DFT results

Q: What does optB86b-vdW on r²SCAN geometries give for vacancy-mediated migration of Ga in NiAl in Pm-3m (substitutional on the Ni site, paired with V_Ni) (remark: the same calculation in r2SCAN missed its lab check; an upper bound)?
A: The extrinsic diffusion activation energy (fixed vacancy concentration) is 2.48 eV.

Q: What does r²SCAN ΔSCF give for an O atom (neighbours Zn at 2.04 Å (which has 4 O), Zn at 2.05 Å (4 O), Zn at 2.13 Å (4 O), In at 2.16 Å (5 O); 3.33 Å from the defect) at an O vacancy holding one H (charge +1; as H on metal; the missing O was bonded to 2 Ga and 1 Zn; nearest metals Ga at 1.9 Å, Zn at 2.7 Å, Ga at 3.1 Å, Zn at 3.2 Å and Ga at 3.3 Å) in low-density a-InGaZnO4 model with ρ = 5.24 g·cm⁻³ (remark: not checked against measurements; a learned potential made the glass; without the cell's charged background, about 0.2 eV higher per unit of positive charge)?
A: The O 1s binding energy relative to the average for oxygen in the defect-free film is 0.32 eV.

Task: estimate the PBEsol (partly with r²SCAN force constants) + T-matrix and Boltzmann transport result for an I substitutional in diamond (C) (charge +1, defect conc. 1E20 cm-3, w/o free-carrier scattering) (remark: the same calculation in r2SCAN missed its lab check on dopants that give free carriers; from a small supercell, whose images affect the defect strongly; the force constants are rough).
Answer: lattice thermal conductivity κ_L at 300 K for a boundary mean free path of 20 nm 58.8 W/mK, lattice thermal conductivity κ_L at 300 K for a boundary mean free path of 100 nm 140 W/mK and lattice thermal conductivity κ_L at 300 K for a boundary mean free path of 1000 nm 226 W/mK

Q: What does r²SCAN give for the complex formed by C at the Si position and a N monovacancy in beta-Si3N4 (N site (3 × Si, 1.73–1.74 Å), q = -1) (remark: the vacancy's electrons may be shared out unevenly)?
A: The mean Bader charge per atom for 2 Si atoms lying 2.9 Å from the defect center is 3.06 e, the Bader charge on a single Si atom at 3.1 Å from the defect centre is 3.07 e, the Bader charge on a single N atom at 3.3 Å from the defect centre is -2.30 e, the Bader charge on a single Si atom at 3.4 Å from the defect centre is 3.07 e, the Bader charge on a single Si atom at 3.6 Å from the defect centre is 3.07 e and the Bader charge on a single N atom at 3.7 Å from the defect centre is -2.31 e.

Q: What does r²SCAN+rVV10 give for the etch reaction ZrF4(s) + 4 CF3COOH(g) → Zr(CF3COO)4(g) + 4 HF(g) of ZrF4 in its bulk form in C2/c?
A: The overall ΔE per removed atom is 3.34 eV.

Task: estimate the r²SCAN+SOC + Boltzmann transport with a constant mean free path result for Tl2PdSe2 in Pbam (r²SCAN meta-GGA geometry, axes labelled b, a, c from longest to shortest) (remark: the same calculation in r2SCAN missed its lab check; without dispersion, so weakly bound layers or chains may lie too far apart; its Fermi surface is small, so slight doping could change this greatly; it has a gap, or nearly one, in some functional, so may be no metal; so anisotropic that a polycrystal's value can lie far from the mean).
Answer: apparent Hall density at T = 295 K based on the magnitude of the average R_H 0.0228 ×10²² cm⁻³ and Hall mobility at 295 K divided by the mean free path in nm 7.62 cm²/Vs

Task: estimate the PBEsol on r²SCAN geometries result for the (111) ISF in InP in F-43m.
Answer: planar fault energy 19.9 mJ/m²

Task: estimate the rev-vdW-DF2 on r²SCAN+rVV10 geometries result for the reaction Si-N + H2O → Si-OH + H-N of one molecule with one Si-N bond in amorphous SiBCN containing 8 atomic percent hydrogen (modeled as Si28B24N54C8H10) (at the bond with the lowest TS energy found) (remark: barely checked against measurements; the glass is a bond-switching model; this glass's gap and easiest reactions may be those of defects; probably about 0.2 eV too low, to judge by coupled cluster on molecules; the molecule may have easier ways to react).
Answer: E_a (from the molecule's lowest state next to the bond) 0.23 eV